Calculated properties

At the r2SCAN on HSE06 geometries level, Ir substituting for Al in AlN (charge -1, spin 3/2, about C3v symmetry, nucleus: N with 4 Al at 1.89 to 1.90 Å, 3.23 Å from the atom with the most spin) (remark: in a test radical the isotropic part was over 25% off the all-electron value) shows an isotropic ¹⁴N hyperfine coupling a of 2.38 MHz and an axial ¹⁴N hyperfine coupling b (A∥ = a + 2b) of 0.40 MHz.
At the HSE06 level, Zn substituting for Ga next to B substituting for Ga in GaN (charge 0, spin 1/2, about C1 symmetry, nucleus: N with 3 Ga at 1.93 to 1.94 Å, with the most spin) shows an isotropic ¹⁴N hyperfine coupling a of 31.8 MHz, an axial ¹⁴N hyperfine coupling b (A∥ = a + 2b) of 37.8 MHz, a quadrupole coupling eQVzz/h of ¹⁴N of 4.54 MHz, a field-gradient asymmetry η of 0.05, a net spin on the atom (in its Voronoi cell) of 0.830 electrons and a net s spin on the atom (in its PAW sphere) of 0.022 electrons.